Computed values

Task: estimate the PBE result for a SnPb2Mg3Se6(010) slab [C2/m, no. 12] (12.4 Å film).
Answer: computed band gap 0.86 eV

Q: What does HSE06@PBE give for a 2D sheet of Sb2SSeTe [R3m, no. 160] (1 layer)?
A: The computed band gap is 1.48 eV.

Task: estimate the PBE result for InHCl2 [P4/mmm, no. 123].
Answer: computed band gap 0.00 eV

Q: What does HSE06@PBE give for Ge2Sb2Se5 [P-3m1, no. 164]?
A: The computed band gap is 0.45 eV.

Q: What does PBEsol give for the (0001) surface of InAu3O2 [R-3m] (6.8 Å film)?
A: The computed band gap is 0.48 eV.

Task: estimate the r²SCAN+D3(BJ)-ATM result for a corundum V2O3(0001) slab [R-3c, no. 167] (9.5 Å film).
Answer: computed band gap 0.00 eV
Measurements on bulk V2O3 (phase not stated) find a band gap of 0.66 eV (low-temperature insulating phase).

Q: What does PBE give for WMo [Cmmm, no. 65]?
A: The computed band gap is 0.00 eV.

Task: estimate the PBE result for AgPdMn2As2 [P-4m2, no. 115] (remark: not the ground state).
Answer: computed band gap 0.00 eV

Task: estimate the r2SCAN result for a Li4PH(001) slab [I41/a, no. 88] (9.0 Å film).
Answer: computed band gap 1.83 eV

Task: estimate the rSCAN result for Al4AsP3 [P-43m, no. 215].
Answer: computed band gap 1.63 eV

Task: estimate the PBEsol result for NbV2C3 [Immm, no. 71].
Answer: computed band gap 0.00 eV

Task: estimate the PBE+D3(BJ) result for the (100) surface of In2GaAs3 [I-4m2] (4.2 Å film).
Answer: computed band gap 1.15 eV

Task: estimate the MS2 result for a 2D sheet of Sb2S3 [R-3m, no. 166] (2 layers).
Answer: computed band gap 0.56 eV
When bulk Sb2S3 (Pnma) is measured, the band gap is 1.7 eV (0 K).

Task: estimate the PBE result for the (010) surface of Ge2SiN4 [P21/m] (4.6 Å film).
Answer: computed band gap 0.50 eV

Q: What does HSE06@PBE give for InGa2P2As [Cm, no. 8]?
A: The computed band gap is 1.59 eV.

Q: What does r²SCAN+rVV10 give for Sn2S3Te [R-3m, no. 166]?
A: The computed band gap is 0.18 eV.

Q: What does WC give for a BaMgSi(100) slab [P4/nmm, no. 129] (9.2 Å film)?
A: The computed band gap is 0.00 eV.

Task: estimate the rev-vdW-DF2 result for a 2D sheet of ZrOS [P3m1, no. 156] (3 layers).
Answer: computed band gap 0.00 eV

Q: What does LDA give for a 2D sheet of SnPtS2Se2 [P2/m, no. 10] (1 layer)?
A: The computed band gap is 1.10 eV.

Q: What does PBE give for the (11-20) surface of HgInAlO4 [R3m] (6.7 Å film)?
A: The computed band gap is 1.15 eV.

Task: estimate the vdW-DF-C09 result for a HfZr2N3(10-10) slab [P-3m1, no. 164] (8.3 Å film).
Answer: computed band gap 0.00 eV

Task: estimate the PBE result for a chalcopyrite CuGaSe2(110) slab (12.0 Å film).
Answer: computed band gap 0.79 eV
When bulk CuGaSe2 (chalcopyrite, I-42d) is measured, the band gap is 1.67 eV.

Task: estimate the r2SCAN result for the (11-20) surface of AlZr [P-6m2] (10.8 Å film).
Answer: computed band gap 0.00 eV
Experiment gives bulk AlZr (Cmcm) a band gap of 0 eV (metallic, no gap).

Task: estimate the HSE06@PBE result for a c-Si(111) slab (9.5 Å film, hydrogen-capped).
Answer: computed band gap 1.75 eV
Measurements on bulk Si (diamond, Fd-3m) find a band gap of 1.11 eV (298 K).